compound	symmetry	functional	result
Ta₂CrCo₃	R-3m, no. 166	SevenNet-0 (machine-learned potential)	modulus of rigidity (Hill average) 53.40 GPa; VRH-averaged elastic modulus E 147.7 GPa; elastic stiffness constant C11 290.3 GPa; elastic stiffness constant C12 165.7 GPa; elastic stiffness constant C13 162.6 GPa; elastic stiffness constant C33 324.6 GPa
half-Heusler ZrNiGe	F-43m, no. 216	PET-OMat-S (machine-learned potential)	modulus of rigidity (Hill average) 76.59 GPa; VRH-averaged elastic modulus E 194.2 GPa; elastic stiffness constant C11 249.3 GPa; elastic stiffness constant C12 84.03 GPa; elastic stiffness constant C44 72.81 GPa; Poisson's ratio (Hill) 0.267
CsK₂I₃	P-3m1, no. 164	PET-MAD-S 1.6+D3(BJ) (machine-learned potential)	modulus of rigidity (Hill average) 6.37 GPa; VRH-averaged elastic modulus E 16.24 GPa; elastic stiffness constant C11 19.35 GPa; elastic stiffness constant C12 5.53 GPa; elastic stiffness constant C13 10.17 GPa; elastic stiffness constant C33 18.41 GPa
Sr₄SnGeO₈	C2/m, no. 12	PBEsol	modulus of rigidity (Hill average) 71.33 GPa; VRH-averaged elastic modulus E 180.0 GPa; Poisson's ratio (Hill) 0.262; polycrystalline P-wave velocity 6.181 km/s; transverse elastic wave velocity in the polycrystal 3.512 km/s
Fr₆O₂IBr	P-6m2, no. 187	PET-MAD-S 1.6+D3(BJ) (machine-learned potential)	modulus of rigidity (Hill average) 3.56 GPa; VRH-averaged elastic modulus E 9.53 GPa; highest Γ-point phonon frequency of the simulation cell 332.4 cm^-1; mixing energy relative to Fr₃OI and Fr₃OBr in the P63/mmc structure 1.333 meV per atom; Poisson's ratio (Hill) 0.338; polycrystalline P-wave velocity 1.516 km/s
Na₃Ir₃SeS₅	Cm, no. 8	PBEsol	modulus of rigidity (Hill average) 36.51 GPa; VRH-averaged elastic modulus E 93.62 GPa; highest Γ-point phonon frequency of the simulation cell 360.5 cm^-1; mixing energy relative to NaIrS₂ and NaIrSe₂ in the R-3m structure 5.808 meV per atom; Poisson's ratio (Hill) 0.282; polycrystalline P-wave velocity 4.203 km/s
VNbCSn	P-6m2, no. 187	PET-MAD-S 1.6 (machine-learned potential)	modulus of rigidity (Hill average) 78.43 GPa; VRH-averaged elastic modulus E 197.6 GPa; elastic stiffness constant C11 222.3 GPa; elastic stiffness constant C12 77.30 GPa; elastic stiffness constant C13 95.68 GPa; elastic stiffness constant C33 259.1 GPa
Mg₄Bi₂O	I4/mmm, no. 139	MACE-MPA-0 (machine-learned potential)	modulus of rigidity (Hill average) 27.15 GPa; VRH-averaged elastic modulus E 67.00 GPa; elastic stiffness constant C11 76.80 GPa; elastic stiffness constant C12 21.49 GPa; elastic stiffness constant C13 24.66 GPa; elastic stiffness constant C33 83.16 GPa
LuGaTe₃	Cmc2₁, no. 36	rVV10	modulus of rigidity (Hill average) 13.09 GPa; VRH-averaged elastic modulus E 33.92 GPa; Poisson's ratio (Hill) 0.295
Ga₃Al₅	Cmmm, no. 65	PET-OMAD-S (machine-learned potential)	modulus of rigidity (Hill average) 17.71 GPa; VRH-averaged elastic modulus E 49.01 GPa; Poisson's ratio (Hill) 0.383; polycrystalline P-wave velocity 4.649 km/s; transverse elastic wave velocity in the polycrystal 2.023 km/s; Debye temperature from elastic constants 267.2 K
Sc₆In₄AlGa	I4/mmm, no. 139	PET-MAD-S 1.6 (machine-learned potential)	modulus of rigidity (Hill average) 39.42 GPa; VRH-averaged elastic modulus E 96.93 GPa; highest Γ-point phonon frequency of the simulation cell 298.0 cm^-1; mixing energy relative to Sc₃In₂Al and Sc₃In₂Ga in the P4/mmm structure 1.392 meV per atom; Poisson's ratio (Hill) 0.230; polycrystalline P-wave velocity 4.560 km/s
CuSbTe₂	Pnma, no. 62	PBEsol	modulus of rigidity (Hill average) 20.04 GPa; VRH-averaged elastic modulus E 51.97 GPa; Poisson's ratio (Hill) 0.297; polycrystalline P-wave velocity 3.249 km/s; transverse elastic wave velocity in the polycrystal 1.747 km/s
TaVB4	P6/mmm	PET-OMAD-S (machine-learned potential)	modulus of rigidity (Hill average) 198.8 GPa; VRH-averaged elastic modulus E 473.2 GPa; elastic stiffness constant C11 554.0 GPa; elastic stiffness constant C12 89.21 GPa; elastic stiffness constant C13 162.1 GPa; elastic stiffness constant C33 371.2 GPa
Ag₂HgSiS₄	I-42m, no. 121	PET-OMat-S (machine-learned potential)	modulus of rigidity (Hill average) 18.84 GPa; VRH-averaged elastic modulus E 50.75 GPa; elastic stiffness constant C11 70.59 GPa; elastic stiffness constant C12 47.72 GPa; elastic stiffness constant C13 46.59 GPa; elastic stiffness constant C33 73.00 GPa
BaMnSn	P4/nmm, no. 129	HSE06	modulus of rigidity (Hill average) 23.79 GPa; VRH-averaged elastic modulus E 57.81 GPa; highest Γ-point phonon frequency of the simulation cell 178.7 cm^-1; maximum local spin moment 4.645 Bohr magnetons; Poisson's ratio (Hill) 0.215; polycrystalline P-wave velocity 3.482 km/s
Al₃GaTiO₈	Cm, no. 8	PBEsol	modulus of rigidity (Hill average) 88.52 GPa; VRH-averaged elastic modulus E 227.0 GPa; highest Γ-point phonon frequency of the simulation cell 858.4 cm^-1; mixing energy relative to Ga₄TiO₈ and Al₄TiO₈ in the C2/m structure 8.591 meV per atom; Poisson's ratio (Hill) 0.282; polycrystalline P-wave velocity 8.571 km/s
CdHgZn₄S₄Se₂	Cm, no. 8	PBEsol	modulus of rigidity (Hill average) 25.85 GPa; VRH-averaged elastic modulus E 68.78 GPa; highest Γ-point phonon frequency of the simulation cell 313.3 cm^-1; mixing energy relative to HgZn₂S₂Se and CdZn₂S₂Se in the Imm2 structure -0.252 meV per atom; Poisson's ratio (Hill) 0.330; polycrystalline P-wave velocity 4.335 km/s
AlNi₄Sb	F-43m, no. 216	PBEsol	modulus of rigidity (Hill average) 53.15 GPa; VRH-averaged elastic modulus E 144.2 GPa; elastic stiffness constant C11 207.7 GPa; elastic stiffness constant C12 148.3 GPa; elastic stiffness constant C44 78.48 GPa; Poisson's ratio (Hill) 0.357
Mg₃CdHgSeTe₄	Cm, no. 8	PET-OMAD-S (machine-learned potential)	modulus of rigidity (Hill average) 11.23 GPa; VRH-averaged elastic modulus E 30.65 GPa; highest Γ-point phonon frequency of the simulation cell 273.9 cm^-1; mixing energy relative to Cd₄HgSeTe₄ and Mg₄HgSeTe₄ in the Imm2 structure -2.345 meV per atom; Poisson's ratio (Hill) 0.364; polycrystalline P-wave velocity 3.243 km/s
NaPd₂	Fd-3m, no. 227	PET-MAD-S 1.6 (machine-learned potential)	modulus of rigidity (Hill average) 40.00 GPa; VRH-averaged elastic modulus E 104.3 GPa; elastic stiffness constant C11 129.5 GPa; elastic stiffness constant C12 67.86 GPa; elastic stiffness constant C44 47.61 GPa; Poisson's ratio (Hill) 0.303
Hg₃SSeTe	P3m1, no. 156	PBEsol	modulus of rigidity (Hill average) 13.75 GPa; VRH-averaged elastic modulus E 37.73 GPa; elastic stiffness constant C11 71.77 GPa; elastic stiffness constant C12 38.95 GPa; elastic stiffness constant C13 34.84 GPa; elastic stiffness constant C33 80.49 GPa
Ag2H6As2IBr	Pm	PBEsol	modulus of rigidity (Hill average) 4.13 GPa; VRH-averaged elastic modulus E 10.79 GPa; Poisson's ratio (Hill) 0.306; polycrystalline P-wave velocity 1.823 km/s; transverse elastic wave velocity in the polycrystal 0.964 km/s
ScMnCo₄	F-43m, no. 216	MACE-MPA-0 (machine-learned potential)	modulus of rigidity (Hill average) 53.81 GPa; VRH-averaged elastic modulus E 140.9 GPa; elastic stiffness constant C11 185.5 GPa; elastic stiffness constant C12 91.69 GPa; elastic stiffness constant C44 58.97 GPa; highest Γ-point phonon frequency of the simulation cell 288.0 cm^-1
TaTiMoP₃	R3, no. 146	PET-OMAD-S (machine-learned potential)	modulus of rigidity (Hill average) 117.4 GPa; VRH-averaged elastic modulus E 290.7 GPa; elastic stiffness constant C11 264.1 GPa; elastic stiffness constant C12 103.4 GPa; elastic stiffness constant C13 145.0 GPa; elastic stiffness constant C33 402.8 GPa